{"formula": "NaLi3F4", "sg": "Pm-3m", "xc": "PBE+D3", "ΔH_mix relative to LiF (Fm-3m) and NaF (Fm-3m) [meV atom⁻¹]": 74.65}